Computed values

| Crystal | Symmetry | System | Functional | Remark | Result |
|---|---|---|---|---|---|
| clean (001) face of TiSi₂ in the C54 structure | - | surface Ti atom (bonded to H and 7 Si, and to Si of the adsorbate; 0.1 Å above the adsorbate-free surface's top heavy atom) beside intact adsorbed SiH4, coverage 0.64 per nm² | r2SCAN on r2SCAN+rVV10 geometries | the thin slab distorts; the surface is metastable, as it has a lower form | net Bader charge of the titanium atom in the ground state 1.30 e; Bader atomic charge q(Ti) in the core-hole final state, hole charge counted 0.90 e |
| nickel monoaluminide (NiAl) | Pm3̄m | Ti_Ni | DFT-r2SCAN | - | partial charge on titanium from Bader analysis 0.79 e; magnetic moment on the Ti atom 1.05 μ_B; Ω_rel 9.6 Å^3; d_min(Ti-Al) 2.59 Å; d_min(Ti-Ni) 2.84 Å |
| clean TiN(100) slab | - | surface Ti atom (bonded to 5 N, and to Ru of the adsorbate; 0.1 Å above the adsorbate-free surface's top heavy atom) beside the adsorbed product of the step Ru(dmbd)(CO)3 → Ru(dmbd)(CO)2* + CO* (dmbd = 2,3-dimethylbutadiene), coverage 0.86 per nm² | r2SCAN on r2SCAN+rVV10 geometries | the product may have lower forms | net Bader charge of the titanium atom in the ground state 1.84 e; Bader atomic charge q(Ti) in the core-hole final state, hole charge counted 1.46 e |
| TiC | Fm-3m | - | DFT-r2SCAN | - | Bader charge of Ti (on the site beside 6 C) 1.77 e; Bader charge of C (on the site beside 6 Ti) -1.77 e |
| copper dialuminide (CuAl₂) | I4/mcm | Ti diffusion by exchange with a vacancy, on Al's site, paired with a vacancy of Al | DFT-r2SCAN | - | net Bader charge of the Ti atom in the transition state 1.18 e; transition-state titanium magnetic moment 0.83 μ_B; saddle-point relaxation volume -3.4 Å^3; d_min(Ti-Cu) at the TS 2.46 Å; d_min(Ti-Al) at the TS 2.78 Å |
| antiferrodistortive strontium titanate | - | V_Ti, charge -4, atom: Ti with 6 O at 1.78 to 2.05 Å, 3.9 Å from the defect | DFT-r2SCAN | - | net Bader charge on Ti in the ground state 2.24 e; Bader charge difference Δq of Ti (defective minus pristine crystal) -0.05 e |
| beta-silicon nitride | P6₃/m | C_N–Ti_Si, charge -1, on the N site with 3 Si at 1.73 to 1.74 Å, atom: Ti with 1 C at 1.86 Å and 3 N at 1.91 Å, part of the defect | DFT-r2SCAN | - | net Bader charge on Ti in the ground state 1.91 e |
| TiN(001)/m-ZrO₂(010)/TiN(001) stack | - | Ti atom (bonded to 5 N at 2.07 to 2.20 Å and 1 O at 2.18 Å; in the electrode's outer plane) in a stack | DFT-r2SCAN | one small model of the interface; the stack has a lower, rebuilt form; the stack's own moments are left out | ground-state net Bader charge on the titanium atom 1.91 e |
| TiN(001)/m-HfO₂(010)/TiN(001) stack | - | Ti atom (bonded to 1 H at 1.85 Å and 5 N at 2.01 to 2.18 Å; bonded to the added H; in the electrode's outer plane) at interstitial H (1.7 Å into the monoclinic HfO2(010) from the electrode's outer plane) in a stack | DFT-r2SCAN | one small model of the interface; the stack has a lower, rebuilt form; includes a wider rearrangement of the stack; atoms move off their sites | ground-state net Bader charge on the titanium atom 1.77 e |
| tantalum carbide (TaC) | Fm3̄m | interstitial Ti (Tiᵢ) diffusion | DFT-r2SCAN | - | net Bader charge of the Ti atom in the transition state 1.14 e; transition-state titanium magnetic moment 0.0 μ_B; saddle-point relaxation volume 22.4 Å^3; d_min(Ti-C) at the TS 1.92 Å; d_min(Ti-Ta) at the TS 2.13 Å |
| ruthenium aluminide (RuAl) | Pm3̄m | Ti diffusion by exchange with a vacancy, on Al's site, paired with a vacancy of Al | DFT-r2SCAN | - | titanium Bader net charge in the minimum-energy state 1.49 e; magnetic moment of Ti in the lowest-energy state 0.01 μ_B; relaxation volume Ω_rel of the lowest-energy state 1.7 Å^3; shortest Ti-Ru distance in the lowest-energy state 2.59 Å; shortest Ti-Al distance in the lowest-energy state 2.97 Å |
| tungsten mononitride (WN) | Pm3̄m | Tiᵢ | DFT-r2SCAN | - | partial charge on titanium from Bader analysis 1.81 e; magnetic moment on the Ti atom 0.0 μ_B; Ω_rel 7.8 Å^3; d_min(Ti-N) 2.07 Å |
| Ir(111)-(2×2)-O (θ = 1/4, fcc sites) | - | Ti atom (bonded to 4 Cl, and to O of the surface) of intact adsorbed TiCl4, coverage 0.98 per nm² | r2SCAN on r2SCAN+rVV10 geometries | - | net Bader charge of the titanium atom in the ground state 2.00 e; Bader atomic charge q(Ti) in the core-hole final state, hole charge counted 1.64 e; Bader electrons gained by the adsorbate upon core-hole creation (overestimates the charge transfer) 1.13 |
| GaN | P63mc | Ti on Ga's site at the extrinsic stacking fault on (0001), charge +1 | DFT-r2SCAN | - | Q_Bader(Ti), site nearest the fault plane 2.04 e; d_min(Ti–X) at the site nearest the fault plane, X = any neighboring atom 1.926 Å; Q_Bader(Ti), far from the fault 2.05 e; nearest-neighbor distance of Ti far from the fault 1.929 Å |
| anatase (titanium dioxide) | - | V_O–V_Ti, charge -2, atom: Ti with 5 O at 1.78 to 1.95 Å, 2.2 Å from the defect | DFT-r2SCAN | HSE06 may give another structure | net Bader charge on Ti in the ground state 2.26 e; Bader charge difference Δq of Ti (defective minus pristine crystal) -0.07 e |
| aluminum nitride (AlN) | P6₃mc | Ti_Al at the (0001) I2 stacking fault, charge +1 | DFT-r2SCAN | - | Q_Bader(Ti), site nearest the fault plane 2.04 e; d_min(Ti–X) at the site nearest the fault plane, X = any neighboring atom 1.916 Å; Q_Bader(Ti), far from the fault 2.05 e; nearest-neighbor distance of Ti far from the fault 1.917 Å |